Formula	Space group	Functional	net spin moment [μB per atom]
vanadyl arsenate	No. 85	r2SCAN meta-GGA	0.00